First-principles data

## β-Si3N4(0001) with 6.0 OH and 6.0 NH per nm², reaction N-H* + Ru(EtCp)(NC4H4) → N-Ru(EtCp)* + pyrrole (Ru(EtCp)(NC4H4) = (ethylcyclopentadienyl)(pyrrolyl)ruthenium), 1.50 nm² cell
ωB97M-V//r²SCAN+rVV10 results
remark: r2SCAN+rVV10 missed its lab check on barriers; a higher saddle may lie on the way; other bonds change too; the saddle may be that of another motion; the slab has a lower form
E_a from the adsorbed state: 1.56 eV
saddle-point energy relative to the isolated reactants: 0.49 eV

## amorphous SiO2 with 4.1 OH/nm², reaction O-H* + Mo(C6H6)2 → O-Mo(C6H6)(C6H6·H)* at a full inhibitor layer of bis(dimethylamino)dimethylsilane (bound by SiMe2(NMe2)2 + H* → SiC4H12N* + C2H7N; 2.1 per nm²), 1.45 nm² cell
ωB97M-V//r²SCAN+rVV10 results
remark: not checked against measurements; one patch of a glass that a learned potential made; the slab has a lower form
E_a from the adsorbed state: 2.73 eV

## otherwise clean Si0.5Ge0.5(001)-2×1, strained to the lattice of Si (−2.0%), reaction Cl* + H* → HCl(g) (recombinative desorption) at neighbouring atoms of two dimers in one row (Ge-Cl and Ge-H), 2.36 nm² cell
rev-vdW-DF2//r²SCAN+rVV10 results
remark: r2SCAN+rVV10 missed its lab check on barriers; one random arrangement of the alloy; the saddle may be that of another motion
activation energy: 1.15 eV
reverse barrier height with respect to the products in their adsorbed state: 0.13 eV
max(E_j − E_i) over all states i and later states j of the reaction path, including the desorbed state: 1.43 eV

## dimerized Ge(100)-(2×1) with one terminal Ge-Cl bond per dimer atom, etch step (*Ge)2(*GeCl)GeCl + NH3(g) → (*Ge)2(*GeCl)Ge(NH2) + HCl(g) (NH3 replacing Cl), 1.28 nm² cell
HSE06-D3(BJ)//r²SCAN+rVV10 with a ωB97M-V cluster correction results
remark: r2SCAN+rVV10 missed its lab check on barriers; the saddle may be that of another motion
energy barrier from the adsorbed reactants to the transition state: 0.91 eV
ΔE_TS vs. isolated reactants: 0.55 eV
energy barrier for the reverse reaction, starting from an intermediate: 0.04 eV
max(E_later − E_earlier) over all pairs of states on the reaction pathway, desorption included: 0.96 eV

## dimerized Si(100)-(2×1) with one terminal Si-H bond per dimer atom, etch step (*Si)2(*SiH)SiBr + H2O(g) → (*Si)2SiBr(OH) + *SiH2 (H2O breaking the Si-Si dimer bond), 1.18 nm² cell
rev-vdW-DF2//r²SCAN+rVV10 results
remark: r2SCAN+rVV10 missed its lab check on barriers
energy barrier from the adsorbed reactants to the transition state: 1.42 eV
ΔE_TS vs. isolated reactants: 1.15 eV
energy barrier for the reverse reaction: 1.84 eV
overall energy barrier (largest rise from any state to a later one): 1.42 eV

## amorphous HfO2 with 6.7 OH/nm², reaction O-H* + Hf(NEtMe)4 → O-Hf(NEtMe)3* + HNEtMe (Hf(NEtMe)4 = tetrakis(ethylmethylamido)hafnium) at a full inhibitor layer of acetylacetone (enol) (bound by Hacac + OH* → C5H7O2* + H2O; 3.3 per nm²), 1.19 nm² cell
ωB97M-V//r²SCAN+rVV10 results
remark: not checked against measurements; a surface atom is drawn up, over an unknown barrier; an unconfirmed saddle; crowded by its periodic images; one patch of a glass that a learned potential made
E_a from the adsorbed state: 1.94 eV

## bare tungsten(110), reaction benzaldehyde → C7H5O* + H* (by C-H scission), 1.13 nm² cell
r²SCAN+rVV10 results
remark: this method missed its lab check on barriers; a lower path may exist
E_a from the adsorbed state: 0.68 eV
saddle-point energy relative to the isolated reactants: -4.19 eV

## H-covered 4H-SiC(0001) with bilayer steps, apart from the reacting sites, reaction C2H4(g) → C2H4* (addition to dangling bonds; one C atom bonds to the bare site) at a bare C atom at a step's edge, a neighbouring C bears H, 2.62 nm² cell
ωB97M-V//r²SCAN+rVV10 results
remark: r2SCAN+rVV10 missed its lab check on barriers
activation barrier from the adsorbed state: 0.47 eV
energy of the transition state above the separated reactants: 0.18 eV
activation energy for the back reaction: 0.73 eV
overall energy barrier (largest rise from any state to a later one): 0.47 eV